Calculated properties

| formula | system | method | remark | result |
|---|---|---|---|---|
| sublimation Zr2(thd)2(OiPr)6(s) → Zr2(thd)2(OiPr)6(g) | molecular crystal, space group P-1, 1 formula unit per primitive cell, an ordered model of a disordered crystal | rev-vdW-DF2 | this method missed its lab check on differences between like compounds; this functional's sublimation energies depend on the pseudopotentials | magnitude of the static lattice energy (vibrations neglected) 196.1 kJ mol⁻¹; sublimation enthalpy ΔH_sub at 298 K 194.4 kJ mol⁻¹; rigid-molecule static sublimation energy (in-crystal molecular geometry) 207.9 kJ mol⁻¹; monomer relaxation energy E(optimized) − E(crystal geometry) -11.8 kJ mol⁻¹ |
| sublimation Ga2(C8H14BO)2(tBu)4(s) → Ga2(C8H14BO)2(tBu)4(g) (C8H14BO has SMILES [O-]B1C2CCCC1CCC2) | molecular crystal, space group P1, 1 formula unit per primitive cell | r2SCAN+rVV10//rev-vdW-DF2 | the same calculation in rev-vdW-DF2 missed its lab check on differences between like compounds | magnitude of the static lattice energy (vibrations neglected) 194.7 kJ mol⁻¹; subl. enthalpy (298 K, ΔE_static − 2RT approximation) 189.8 kJ mol⁻¹ |